Crystal	Case	Theory	Remark	Lower bound on log10 of the oxidized Ru:SiO₂ uptake-rate ratio at 150 °C	Upper bound of the log10 uptake-rate ratio of oxidised Ru to SiO₂ at 150 °C
disordered RuO2 layer on Ru(0001), with 3.8 OH per nm² (a model of ruthenium's native oxide) versus amorphous SiO2 with 4.1 OH per nm²	initial uptake of HfCl4 after the inhibitor acetic acid (100 Pa; a full layer wherever it stays), under 10 Pa of precursor	transition-state theory on r2SCAN+rVV10 (no better than guessing on published processes)	this method missed its lab check on sticking probabilities; first steps on ideal surfaces, not a film's selectivity; one patch of a glass that a learned potential made; the limits are for a further step that takes 1 s or no time; the slab has a lower form; this approach missed its lab check on selectivity; uptake on SiO2 may be too low; uptake on oxidised Ru is rough	0.0	2.5